Simulation summary

an isolated pair of neutral O and Ar atoms (lowest electronic state found, relative to the separate atoms) was studied in scalar-relativistic CCSD(T) (remark: not checked against measurements), where its E_int at R = 0.35 Å equals 958.1 eV, its E_int at R = 0.4 Å equals 694.1 eV, its E_int at R = 0.45 Å equals 521.4 eV, its E_int at R = 0.5 Å equals 401.0 eV, its E_int at R = 0.6 Å equals 234.8 eV and its E_int at R = 0.7 Å equals 132.1 eV.
Within scalar-relativistic Hartree-Fock, the isolated neutral Ag–Sb diatomic system (lowest state found, E(AB) − E(A) − E(B)) (remark: not checked against measurements) is found to have an E_int at R = 0.35 Å of 9052.5 eV, an E_int at R = 0.4 Å of 6269.6 eV, an E_int at R = 0.45 Å of 4548.9 eV, an E_int at R = 0.5 Å of 3394.4 eV, an E_int at R = 0.6 Å of 1938.6 eV and an E_int at R = 0.7 Å of 1121.4 eV.
Within scalar-relativistic LDA, an isolated pair of neutral Na and Ca atoms (lowest electronic state found, relative to the separate atoms) (remark: not checked against measurements) is found to have an E_int at R = 0.125 Å of 10992.8 eV, an E_int at R = 0.15 Å of 8031.4 eV, an E_int at R = 0.2 Å of 4641.9 eV, an E_int at R = 0.25 Å of 2906.1 eV, an E_int at R = 0.3 Å of 1950.6 eV and an E_int at R = 0.35 Å of 1390.6 eV.
the isolated neutral Sr–Mo diatomic system (lowest state found, E(AB) − E(A) − E(B)) was studied in scalar-relativistic MP2 (remark: not checked against measurements), where its E_int at R = 0.9 Å equals 311.7 eV, its E_int at R = 1 Å equals 198.4 eV, its E_int at R = 1.1 Å equals 126.8 eV, its E_int at R = 1.2 Å equals 81.92 eV, its E_int at R = 1.3 Å equals 53.52 eV and its E_int at R = 1.4 Å equals 34.58 eV.
the isolated neutral Ru–Pb diatomic system (lowest state found, E(AB) − E(A) − E(B)) was studied in scalar-relativistic PBE0 (remark: not checked against measurements; lacks spin-orbit coupling, which matters here), where its E_int at R = 1.1 Å equals 194.8 eV, its E_int at R = 1.2 Å equals 127.9 eV, its E_int at R = 1.3 Å equals 84.05 eV, its E_int at R = 1.4 Å equals 54.87 eV, its E_int at R = 1.5 Å equals 35.49 eV and its E_int at R = 1.6 Å equals 22.60 eV.
Within scalar-relativistic Hartree-Fock, the isolated neutral C–V diatomic system (lowest state found, E(AB) − E(A) − E(B)) (remark: not checked against measurements) is found to have an E_int at R = 1.4 Å of 2.285 eV.
the isolated neutral S–Cl diatomic system (lowest state found, E(AB) − E(A) − E(B)) was studied in scalar-relativistic LDA (remark: not checked against measurements), where its E_int at R = 1.6 Å equals -1.387 eV and its E_int at R = 1.8 Å equals -3.724 eV.
Within scalar-relativistic LDA, the isolated neutral Be–I diatomic system (lowest state found, E(AB) − E(A) − E(B)) (remark: not checked against measurements) is found to have an E_int at R = 1.6 Å of 0.937 eV, an E_int at R = 1.8 Å of -2.050 eV and an E_int at R = 2 Å of -3.151 eV.
Within scalar-relativistic PBE0, the isolated neutral Ar–Cs diatomic system (lowest state found, E(AB) − E(A) − E(B)) (remark: not checked against measurements) is found to have an E_int at R = 1.2 Å of 95.24 eV, an E_int at R = 1.3 Å of 68.01 eV, an E_int at R = 1.4 Å of 49.52 eV, an E_int at R = 1.5 Å of 36.19 eV, an E_int at R = 1.6 Å of 26.66 eV and an E_int at R = 1.8 Å of 14.56 eV.
the isolated neutral Br–Nb diatomic system (lowest state found, E(AB) − E(A) − E(B)) was studied in scalar-relativistic PBE0 (remark: not checked against measurements), where its E_int at R = 1.3 Å equals 51.29 eV, its E_int at R = 1.4 Å equals 32.64 eV, its E_int at R = 1.5 Å equals 20.25 eV, its E_int at R = 1.6 Å equals 11.96 eV, its E_int at R = 1.8 Å equals 2.632 eV and its E_int at R = 2 Å equals -1.727 eV.
the isolated neutral Cr–Ru diatomic system (lowest state found, E(AB) − E(A) − E(B)) was studied in scalar-relativistic CCSD(T) (remark: not checked against measurements), where its E_int at R = 0.7 Å equals 530.1 eV, its E_int at R = 0.8 Å equals 294.6 eV, its E_int at R = 0.9 Å equals 169.2 eV, its E_int at R = 1 Å equals 99.10 eV, its E_int at R = 1.1 Å equals 57.55 eV and its E_int at R = 1.2 Å equals 32.36 eV.
an isolated pair of neutral Li and Kr atoms (lowest electronic state found, relative to the separate atoms) was studied in scalar-relativistic Hartree-Fock (remark: not checked against measurements), where its E_int at R = 0.35 Å equals 680.5 eV, its E_int at R = 0.4 Å equals 504.3 eV, its E_int at R = 0.45 Å equals 376.5 eV, its E_int at R = 0.5 Å equals 283.2 eV, its E_int at R = 0.6 Å equals 167.1 eV and its E_int at R = 0.7 Å equals 105.5 eV.
Within scalar-relativistic MP2, the isolated neutral Li–Os diatomic system (lowest state found, E(AB) − E(A) − E(B)) (remark: not checked against measurements; lacks spin-orbit coupling, which matters here) is found to have an E_int at R = 0.7 Å of 120.5 eV, an E_int at R = 0.8 Å of 72.45 eV, an E_int at R = 0.9 Å of 43.89 eV, an E_int at R = 1 Å of 26.73 eV, an E_int at R = 1.1 Å of 16.52 eV and an E_int at R = 1.2 Å of 10.51 eV.
Within scalar-relativistic PBE0, the isolated neutral Be–Cr diatomic system (lowest state found, E(AB) − E(A) − E(B)) (remark: not checked against measurements) is found to have an E_int at R = 2.2 Å of -0.636 eV.
the isolated neutral Sr–Hg diatomic system (lowest state found, E(AB) − E(A) − E(B)) was studied in scalar-relativistic ωB97M-V (remark: not checked against measurements), where its E_int at R = 1.4 Å equals 51.88 eV, its E_int at R = 1.5 Å equals 36.16 eV, its E_int at R = 1.6 Å equals 25.66 eV, its E_int at R = 1.8 Å equals 13.63 eV, its E_int at R = 2 Å equals 7.511 eV and its E_int at R = 2.2 Å equals 4.330 eV.
the isolated neutral Ti–Zr diatomic system (lowest state found, E(AB) − E(A) − E(B)) was studied in scalar-relativistic Hartree-Fock (remark: not checked against measurements), where its E_int at R = 2 Å equals 3.140 eV.